{"formula": "monoclinic Ga2O3", "case": "nitrogen at the oxygen position, O site with Ga coordination number 3 and average bond distance 1.87 Å, supercell moment 1 μB for charge 0, 0 μB for charge -1, metastable atomic arrangement for charge -1", "xc": "DD-r2SCAN", "remark": "such values missed their lab check", "relaxation energy (charge 0, from the geometry of charge -1) [eV]": 1.14, "Huang Rhys factor (charge 0, from the geometry of charge -1)": 24, "effective phonon energy (charge 0, along the 0/-1 configuration coordinate) [meV]": 42, "relaxation energy (charge -1, from the geometry of charge 0) [eV]": 1.17, "Huang Rhys factor (charge -1, from the geometry of charge 0)": 24, "effective phonon energy (charge -1, along the 0/-1 configuration coordinate) [meV]": 44}
{"formula": "aqueous [Zn(C6H4NO2)(H2O)4]⁺", "case": "octahedral, singlet, ligand bound by 1 carboxyl O and 1 ring N; ligand, in any protonation state: picolinate", "xc": "B3LYP-D4/C-PCM with no outer waters", "highest harmonic wavenumber [cm-1]": 3829}
{"formula": "gas-phase dissociative ionization e⁻ + Al(MeCp)Me2 → AlMe2⁺ + MeCp + 2 e⁻", "xc": "ωB97M-V//ωB97X-D3(BJ)", "remark": "not checked against measurements", "thermochemical threshold energy at 0 K [eV]": 9.47}
{"formula": "incorporated water (one molecule, as H2O or two hydroxyls) in amorphous In-Ga-Zn-O with [In]:[Ga]:[Zn] = 2:1:2", "case": "at a site beside a void where it rests at charge 0 as a whole molecule, with O bonded to Zn at 2.07 Å", "xc": "HSE", "remark": "a learned potential made the glass; not checked against measurements, and a related check on crystals missed; one site in one model", "energy as two hydroxyls less that as the whole molecule [eV]": -0.02}
{"formula": "gas-phase reaction Y(NMe2)3 → YH(NMe2)2 + MeN=CH2", "xc": "PBE0-D3(BJ)", "magnitude of the transition state's imaginary frequency [cm-1]": 184, "C-H distance in the transition state (breaking bond) [Å]": 2.229, "Y-N distance in the transition state (breaking bond) [Å]": 2.404, "Y-H distance in the transition state (forming bond) [Å]": 2.082}
{"formula": "third transition state in the aqueous cleavage of the B-O bond of B(OH)2-OSi(OH)3 (a cluster model of borosilicate glass) by water (helped by H2PO4⁻)", "case": "3 further explicit waters, etchant at 1 mol/L, associative path; at this point: B-O breaks and H transfer", "xc": "B3LYP-D4/C-PCM", "B-O distance (bond to the leaving group) [Å]": 1.606, "magnitude of the imaginary frequency [cm-1]": 788}
{"formula": "the gas-phase dissociation VO(OMe)⁺ → VO⁺ + OCH3", "xc": "ωB97M-V//ωB97X-D3(BJ)", "remark": "not checked against measurements; unsure, as CCSD(T) disagrees", "dissociation energy at 0 K [eV]": 3.40}
{"formula": "wurtzite-type Al0.75Sc0.25N containing Zr at 6.25% of cation sites and charge-balancing cation vacancies at 2.08% of cation sites", "case": "(0001) film, -2% epitaxial strain, one Al32Sc12Zr3N48 SQS supercell, single-domain state", "xc": "r²SCAN", "remark": "not checked against measurements", "elastic constant C11 [GPa]": 319, "elastic constant C12 [GPa]": 167, "elastic constant C13 [GPa]": 129, "elastic constant C33 [GPa]": 247, "elastic constant C44 [GPa]": 91}
{"formula": "monoclinic HfO2", "case": "molybdenum interstitial, each chemical potential set to the energy per atom of the pure element", "xc": "HSE", "remark": "a lower state may be missing; a hybrid suits this metal reservoir poorly; not checked against measurements", "formation energy with Fermi level in mid gap [eV]": 4.07, "most stable charge with Fermi level in mid gap [e]": 2, "formation energy with Fermi level at valence band top (charge +5) [eV]": -7.53, "formation energy with Fermi level at valence band top (charge +4) [eV]": -6.22, "formation energy with Fermi level at valence band top (charge +3) [eV]": -4.31, "formation energy with Fermi level at valence band top (charge +2) [eV]": -1.61}
{"formula": "a-GaZnO (Ga:Zn = 5:1)", "case": "O atom (bonded to 1 Ga and 2 Zn; to 1 Ga and 3 Zn without the defect; 1.74 Å from the defect) at an O vacancy holding two H (charge +2; as one H on metal and a hydroxyl; the missing O was bonded to 2 Ga and 2 Zn; nearest metals Ga at 1.8 Å, Zn at 2.2 Å, Ga at 2.3 Å, Zn at 2.5 Å and Ga at 3.2 Å)", "xc": "HSE06 on r2SCAN geometries", "remark": "such values missed their lab check; a learned potential made the glass; the sign means little, as η is near 1", "quadrupole coupling C_Q of ¹⁷O [MHz]": -2.94}
{"formula": "Si (Fd-3m) substitutionally doped with 1.5×10²¹ cm⁻³ Tl (3.12 at.%)", "case": "periodic neutral impurities, r2SCAN lattice of the undoped host, spin-orbit coupling neglected", "xc": "HSE06 on r2SCAN geometries", "remark": "not checked against measurements", "Fermi level below the valence band edge (undoped host with as many holes in jellium) [eV]": 0.397}
{"formula": "4H-SiC", "sg": "P63mc", "case": "interstitial Ni, net spin 1 μB at charge +1 and 0 μB at charge 0", "xc": "r²SCAN", "remark": "such energies were too low in their lab check", "vertical emission energy if radiative (electron capture at charge +1) [eV]": 2.02, "vertical photoionization energy (hole release from charge +1) [eV]": 0.59}
{"formula": "a-InGaZnO (In:Ga:Zn = 1:3:2)", "case": "Zn atom (neighbours O at 1.90, 2.09, 2.11 and 2.43 Å; H at 1.67 Å; nearest metal In at 2.94 Å; 1.67 Å from the defect) at an O vacancy holding one H (charge -1; as H on metal; the missing O was bonded to 1 In and 2 Ga; nearest metals Ga at 1.5 Å, Ga at 1.7 Å, In at 2.7 Å, Zn at 3.1 Å and In at 3.5 Å)", "xc": "r²SCAN", "remark": "not checked against measurements; a learned potential made the glass; metals trap two of the electrons, and in HSE06 such forms are almost never as stable as charge +1; without the cell's charged background, about 0.2 eV higher per unit of positive charge; with the core hole its sign may differ", "initial-state Zn 1s binding-energy shift (relative to its element's mean in the defect-free film) [eV]": 0.49, "initial-state Zn 1s binding-energy shift (relative to the same atom without the defect) [eV]": -0.02}
{"formula": "A-La2O3", "case": "antimony at the lanthanum position", "xc": "r2SCAN with HSE06 band edges", "remark": "r2SCAN misplaces the host's 4f levels; the host's gap may be too narrow", "transition level above valence band (+2/0) [eV]": 2.38, "transition level below conduction band (+2/0) [eV]": 2.90}
{"formula": "substitutional H at the Ir site 0.3 Å below the Al/Ir-terminated IrAl(110) surface", "case": "H sits at the side of the vacancy, whose formation is included", "xc": "rev-vdW-DF2", "remark": "this method missed its lab check on pure metals", "substitution energy (H taken from gaseous ½ H2, Ir returned to solid Ir) [eV]": 0.79, "segregation energy (from the like site 4.4 Å deep, negative if this site is favored) [eV]": -1.10}
{"formula": "solid Co(C6H10)(C5H5) (C6H10 has SMILES C=CCCC=C)", "case": "molecular crystal, space group Pc, 2 formula units per primitive cell, an ordered model of a disordered crystal", "xc": "r2SCAN-D4//rev-vdW-DF2", "remark": "the same calculation in rev-vdW-DF2 missed its lab check on differences between like compounds", "static sublimation energy (no vibrations) [kJ/mol]": 81.7, "sublimation enthalpy at 298 K (estimated as the static energy minus 2RT) [kJ/mol]": 76.7, "D4 dispersion part of the static sublimation energy [kJ/mol]": 51.6}